Computed values

According to rev-vdW-DF2//r2SCAN+rVV10, the removal of one surface atom as SiBr(g) on H-terminated Si(111) (one H per top Si atom) with 7.8 H per nm² replaced by Br (1.15 nm² cell) (remark: not checked against measurements; an upper bound) has a removal energy of the most easily removed site found, with surface species providing any ligands of 5.60 eV.